First-principles data

Calculations on a neutral vacancy on the As sublattice (V_{As}) in AsHfPTi (space group P6_3mc) (32-atom simulation cell, with respect to the elemental phases) with optB88-vdW (remark: doubtful: it includes the strain energy of another functional's geometry) yield a formation energy of 3.5 eV. With r²SCAN+rVV10, we obtain for the (110) facet of nickel molybdate (space group Cmcm) (14.1 Å slab) (remark: doubtful: it includes the strain energy of another functional's geometry) a surface energy of 2.4 J/m². With r²SCAN+rVV10, we obtain for a nanosheet of CoITe (space group C2/m) (3 layers thick) an electron affinity of 4.4 eV. Calculations on InGaGe2Te6 (space group P312) with r²SCAN+D3(BJ) yield a density of 5.876 g/cm³, a mean distance to the nearest neighbour of 2.612 Å, a lattice constant a of 7.051 Å, a lattice constant c of 7.190 Å, a mean distance from In to its 6 nearest neighbours of 3.004 Å and a mean distance from Ga to its 6 nearest neighbours of 2.874 Å.